{"formula": "Au5Zn3", "sg": "P4/mmm", "xc": "r2SCAN", "E_form [eV atom⁻¹]": -0.2}